Calculated properties

r2SCAN run on Na₉Sn₄ in P6₃/mmc finished: unscreened plasma energy of free electrons = 2.77 eV, least unscreened plasma energy over polarisations = 1.58 eV, lowest plasmon = 9.77 eV, sunlight absorbed by an opaque piece = 56 %, daylight through a 10 nm film = 31 %, width of hyperbolic range = 0.01 eV
r2SCAN run on Ti₂NiB₂ in Cmmm finished: unscreened plasma energy of free electrons = 4.13 eV, least unscreened plasma energy over polarisations = 2.63 eV, lowest plasmon = 20.63 eV, sunlight absorbed by an opaque piece = 46 %, daylight through a 10 nm film = 22 %, width of hyperbolic range = 0.00 eV
r2SCAN run on Sr₂CaAu₄Ga₃ in P4̄m2 finished: unscreened plasma energy of free electrons = 4.27 eV, least unscreened plasma energy over polarisations = 3.49 eV, lowest plasmon = 11.41 eV, plasmonic quality −ε1/ε2 at 633 nm = 0.75, sunlight absorbed by an opaque piece = 34 %, daylight through a 10 nm film = 33 %
r2SCAN run on Ba2Pt4InSn3 in P-4m2 finished: unscreened plasma energy of free electrons = 4.11 eV, least unscreened plasma energy over polarisations = 3.23 eV, lowest plasmon = 11.59 eV, plasmonic quality −ε1/ε2 at 633 nm = 0.51, sunlight absorbed by an opaque piece = 38 %, daylight through a 10 nm film = 35 %
r2SCAN run on Zr₂PdGa in P4/mmm finished: unscreened plasma energy of free electrons = 5.39 eV, least unscreened plasma energy over polarisations = 4.36 eV, lowest plasmon = 15.02 eV, plasmonic quality −ε1/ε2 at 633 nm = 0.66, sunlight absorbed by an opaque piece = 35 %, daylight through a 10 nm film = 37 %
r2SCAN run on L21 Co₂TiSn finished: unscreened plasma energy of free electrons = 2.95 eV, lowest plasmon = 15.65 eV, sunlight absorbed by an opaque piece = 50 %, daylight through a 10 nm film = 11 %, mean interband ε2 from 800 to 2500 nm = 9.0
r2SCAN run on Mg₂ZrPd₂ in Cmmm finished: unscreened plasma energy of free electrons = 5.75 eV, least unscreened plasma energy over polarisations = 5.39 eV, lowest plasmon = 10.30 eV, plasmonic quality −ε1/ε2 at 633 nm = 0.62, sunlight absorbed by an opaque piece = 33 %, daylight through a 10 nm film = 35 %
r2SCAN run on SrLaZn₄ in P6/mmm finished: unscreened plasma energy of free electrons = 3.99 eV, least unscreened plasma energy over polarisations = 2.85 eV, lowest plasmon = 11.71 eV, plasmonic quality −ε1/ε2 at 633 nm = 0.33, sunlight absorbed by an opaque piece = 40 %, daylight through a 10 nm film = 33 %
r²SCAN+rVV10 run on Ca₃La₅Se₈ in R3̄m finished: unscreened plasma energy of free electrons = 3.32 eV, least unscreened plasma energy over polarisations = 3.05 eV, lowest plasmon = 11.02 eV, sunlight absorbed by an opaque piece = 56 %, daylight through a 10 nm film = 76 %, width of hyperbolic range = 0.00 eV
r2SCAN run on CaGa2 in P63/mmc finished: unscreened plasma energy of free electrons = 1.95 eV, least unscreened plasma energy over polarisations = 1.48 eV, lowest plasmon = 13.26 eV, sunlight absorbed by an opaque piece = 40 %, daylight through a 10 nm film = 9 %, width of hyperbolic range = 0.00 eV
r2SCAN run on Sr2In2Sn in C2/m finished: unscreened plasma energy of free electrons = 2.60 eV, least unscreened plasma energy over polarisations = 1.23 eV, lowest plasmon = 10.78 eV, sunlight absorbed by an opaque piece = 50 %, daylight through a 10 nm film = 26 %, width of hyperbolic range = 0.32 eV
r2SCAN run on Er₃Pd₇P₄ in C2/m finished: unscreened plasma energy of free electrons = 2.63 eV, least unscreened plasma energy over polarisations = 2.18 eV, lowest plasmon = 16.52 eV, sunlight absorbed by an opaque piece = 51 %, daylight through a 10 nm film = 32 %, width of hyperbolic range = 0.00 eV
r2SCAN run on Rh₅AgZn₆ in Immm finished: unscreened plasma energy of free electrons = 5.12 eV, least unscreened plasma energy over polarisations = 4.68 eV, lowest plasmon = 18.68 eV, plasmonic quality −ε1/ε2 at 633 nm = 0.10, sunlight absorbed by an opaque piece = 40 %, daylight through a 10 nm film = 25 %
r2SCAN run on Ca₄Pd₃Ag in Pmm2 finished: unscreened plasma energy of free electrons = 3.93 eV, least unscreened plasma energy over polarisations = 3.52 eV, lowest plasmon = 6.77 eV, plasmonic quality −ε1/ε2 at 633 nm = 0.56, sunlight absorbed by an opaque piece = 41 %, daylight through a 10 nm film = 39 %
r2SCAN run on Pd6AuZn in C2/m finished: unscreened plasma energy of free electrons = 4.51 eV, least unscreened plasma energy over polarisations = 3.86 eV, plasmonic quality −ε1/ε2 at 633 nm = 0.55, sunlight absorbed by an opaque piece = 32 %, daylight through a 10 nm film = 24 %, width of hyperbolic range = 0.00 eV
r2SCAN run on Ca₂Rh₃ZnGe₄ in P4̄m2 finished: unscreened plasma energy of free electrons = 4.62 eV, least unscreened plasma energy over polarisations = 3.39 eV, lowest plasmon = 14.98 eV, plasmonic quality −ε1/ε2 at 633 nm = 0.91, sunlight absorbed by an opaque piece = 33 %, daylight through a 10 nm film = 42 %
r2SCAN run on Ag2CuAl in P4mm finished: unscreened plasma energy of free electrons = 7.57 eV, least unscreened plasma energy over polarisations = 7.06 eV, lowest plasmon = 10.41 eV, plasmonic quality −ε1/ε2 at 633 nm = 1.1, sunlight absorbed by an opaque piece = 25 %, daylight through a 10 nm film = 27 %
r2SCAN run on Mg3Rh4Al in P4/mmm finished: unscreened plasma energy of free electrons = 6.25 eV, least unscreened plasma energy over polarisations = 5.36 eV, plasmonic quality −ε1/ε2 at 633 nm = 0.45, sunlight absorbed by an opaque piece = 34 %, daylight through a 10 nm film = 34 %, mean interband ε2 from 800 to 2500 nm = 19
r2SCAN run on Ti₃Co₂Zn in P4/mmm finished: unscreened plasma energy of free electrons = 2.46 eV, least unscreened plasma energy over polarisations = 0.82 eV, lowest plasmon = 15.49 eV, sunlight absorbed by an opaque piece = 47 %, daylight through a 10 nm film = 24 %, width of hyperbolic range = 0.00 eV
r2SCAN run on CaMg₅Pd₆ in P2/m finished: unscreened plasma energy of free electrons = 5.98 eV, least unscreened plasma energy over polarisations = 5.23 eV, plasmonic quality −ε1/ε2 at 633 nm = 0.85, sunlight absorbed by an opaque piece = 26 %, daylight through a 10 nm film = 38 %, width of hyperbolic range = 0.00 eV
r2SCAN run on V₄Cr₂Ga in R3̄m finished: unscreened plasma energy of free electrons = 1.96 eV, least unscreened plasma energy over polarisations = 1.77 eV, lowest plasmon = 16.48 eV, sunlight absorbed by an opaque piece = 43 %, daylight through a 10 nm film = 15 %, width of hyperbolic range = 0.00 eV
r2SCAN run on BaPd₄SnP₂ in P4/mmm finished: unscreened plasma energy of free electrons = 4.39 eV, least unscreened plasma energy over polarisations = 2.93 eV, lowest plasmon = 12.38 eV, plasmonic quality −ε1/ε2 at 633 nm = 0.44, sunlight absorbed by an opaque piece = 42 %, daylight through a 10 nm film = 37 %
r2SCAN run on Ti5Sn3Si in P63/mcm finished: unscreened plasma energy of free electrons = 2.65 eV, least unscreened plasma energy over polarisations = 2.10 eV, lowest plasmon = 16.90 eV, sunlight absorbed by an opaque piece = 47 %, daylight through a 10 nm film = 29 %, width of hyperbolic range = 0.00 eV
r2SCAN run on La₂Ag₄Al₅ in Immm finished: unscreened plasma energy of free electrons = 3.25 eV, least unscreened plasma energy over polarisations = 2.64 eV, lowest plasmon = 12.02 eV, plasmonic quality −ε1/ε2 at 633 nm = 0.06, sunlight absorbed by an opaque piece = 40 %, daylight through a 10 nm film = 21 %